{"compound": "KGaAs4", "space_group": "Pnma", "method": "r²SCAN", "volume [Å³ per atom]": 25.8}